DFT (PBEsol) predicts that the (11$\bar{2}$0) surface plane of hexagonal Zr$_5$RuSb$_3$ (space group P6$_3$/mcm) has a vacuum work function of 3.8 eV.